Simulation summary

Calculations on tetragonal HgZnCrCl4 (I-4, no. 82) (transition: Néel) with r2SCAN linear response yield a Curie-Weiss temperature by linear response of -267 K.